Computed values

Crystal & Space group & System & Functional & Remark & Result \\
\hline
HfZrO4 & Pc & Al on Zr's site next to interstitial H, polar orthorhombic phase, Hf and Zr in alternate (001) planes, charge -1, spin 1/2, about C1 symmetry, nucleus: Hf with 7 O at 2.05 to 2.27 Å, 3.28 Å from the atom with the most spin & HSE06 & hardly checked against measurements for such a metal; this charge is never the stable one; the isotropic part lacks core polarization & ¹⁷⁷Hf principal hyperfine coupling constant (smallest in magnitude) -2.45 MHz; ¹⁷⁷Hf HFC principal value Aii (second largest in magnitude) -12.6 MHz; ¹⁷⁷Hf A-tensor eigenvalue of largest magnitude -14.4 MHz \\
SiH3Cl* → SiH2Cl* + H* on the Si-terminated CoSi2(111) surface with 1.3 iPr-amd/nm² preadsorbed & - & 1.49 nm² cell, iPr-amd: N,N'-diisopropylacetamidinate & RPBE//rev-vdW-DF2 & any barrier to entering the layer is left out; DFT didn't follow the whole path & TS energy vs. gas-phase reactant 1.45 eV \\
the gas-phase protolysis Pt(acac)2 + CH3CH(CH3)OH → Pt(CH3CH(CH3)O)(acac) + Hacac & - & Hacac: acetylacetone (enol), acac: acetylacetonate & ωB97M-V//ωB97X-D3(BJ) & - & Eckart tunneling correction factor for the highest transition state at 100 °C 1; Eckart tunneling correction factor for the highest transition state at 200 °C 1; Eckart tunneling correction factor for the highest transition state at 300 °C 1; Eckart tunneling correction factor for the highest transition state at 400 °C 1 \\
elementary step acac* + H2O2* -> Hacac* + OOH* on the Pt(111) surface & - & Hacac: acetylacetone (enol), acac: acetylacetonate & harmonic transition-state theory on optB88-vdW//rev-vdW-DF2 & the same calculation in rev-vdW-DF2 missed its lab check on barriers & base-10 logarithm of the per-site reverse rate constant in s⁻¹ at 300 °C and unit coverages 13.1 \\